First-principles data

1. SrY2H8 (P4/mmm): LDA (remark: doubtful: it includes the strain energy of another functional's geometry) energy of formation -0.5 eV/atom